C on Si's site with added F near the interface of SiO2 on the polar faces of 4H-SiC, 3.2 Å into the 4H-SiC from interface 1, the Si face, (0001), of 4H-SiC against SiO2 by HSE06 (remark: one site in one model; its depth differs with its charge) -> total spin magnetisation in charge state -1 0.00 Bohr magnetons
wurtzite AlN in P63mc, Au on Al's site, charge -1, spin 1/2, about C3v symmetry, nucleus: Al with 4 N at 1.84 to 1.91 Å, 3.09 Å from the atom with the most spin, mean of 3 alike by HSE06 -> ²⁷Al CQ -3.10 MHz, EFG asymmetry (Vxx − Vyy)/Vzz 0.70, spin density integrated over the atom's Voronoi cell 0.004 electrons, atomic d spin population ρd (PAW sphere) 0.002 electrons
clean (-111) face of HfO2 in the monoclinic phase, surface Hf atom (bonded to 6 O, and to C of the adsorbate; 1.3 Å below the adsorbate-free surface's top heavy atom; one of 3 alike) beside intact adsorbed MgCp2, coverage 0.76 per nm² by PBEsol ΔSCF on r2SCAN+rVV10 geometries (remark: its lab check passed, but had no case like this; partly dissociated, with a bond stretched by over 18%; its calibration, in a metal, may not carry over; less sure for a transition metal in a compound) -> binding energy Eb of the hafnium 4f7/2 level with respect to the vacuum level of the surface without adsorbates (calibrated to one measured line) 21.33 eV
reaction Ru(C2H5)Cp(CO)2* → Ru(C2H5)(CO)2* + (Cp)* on Ru(10-15) precovered with 8.9 O per nm², 1.69 nm² cell by optB88-vdW//rev-vdW-DF2 (remark: the same calculation in rev-vdW-DF2 missed its lab check on clean surfaces' barriers; the layer has a lower arrangement that the search missed; the layer rearranges into a higher form than its reference, and a lower one may exist; the search may have missed a lower arrangement of the layer; DFT didn't follow the whole path; it binds differently on the clean surface; the clean surface's value is doubtful) -> TS energy shift, covered minus clean surface, gas-referenced 2.50 eV
the gas-phase ligand exchange Si(CH3)3(N(CH3)2) + GeH4 → SiH(CH3)3 + GeH3N(CH3)2 by transition-state theory with Eckart tunneling on ωB97M-V//ωB97X-D3(BJ) (remark: not checked against measurements) -> log₁₀ of the second-order rate constant (cm³ molecule⁻¹ s⁻¹) in the infinite-pressure limit at 100 °C -38.8, log₁₀ of the second-order rate constant (cm³ molecule⁻¹ s⁻¹) in the infinite-pressure limit at 200 °C -33.7, log₁₀ of the second-order rate constant (cm³ molecule⁻¹ s⁻¹) in the infinite-pressure limit at 300 °C -30.4, log₁₀ of the second-order rate constant (cm³ molecule⁻¹ s⁻¹) in the infinite-pressure limit at 400 °C -28.0
a-Si:H with 10 at.% H (H12Si108 model), reaction Si-H + HCl → Si-Cl + H2 of one molecule with one Si-H bond, at one 1.5 Å bond picked as typical, with the attacked Si bonded to H at 1.50, Si at 2.38, Si at 2.39 and Si at 2.41 Å, and the leaving H to 1 Si by r2SCAN+rVV10 (remark: barely checked against measurements; a learned potential made the glass; some cells of the glass have a lower form; probably about 0.2 eV too low, to judge by coupled cluster on molecules) -> energy of the transition state with respect to the separated reactants (free molecule and glass) 1.23 eV
sinoite (disilicon dinitride oxide), Cr_Si defect, net spin 1 μB at charge +1 and 2 μB at charge 0 by HISS (remark: such barriers missed their lab check, and real ones can be far lower) -> classical hole-capture energy barrier from the crossing of the configuration-coordinate curves, initial charge 0 0.00 eV, Marcus-theory energy barrier to hole capture, initial charge 0 0.00 eV
sapphire (alumina), C_O–Mg_Al, charge 0, spin 1/2, about C1 symmetry, nucleus: Al with 6 O at 1.83 to 1.98 Å, 2.88 Å from the atom with the most spin by HSE06 (remark: the isotropic part lacks core polarization) -> ²⁷Al Fermi contact coupling A_iso 19.0 MHz, ²⁷Al dipolar hyperfine coupling b (A∥ = a_iso + 2b) 1.68 MHz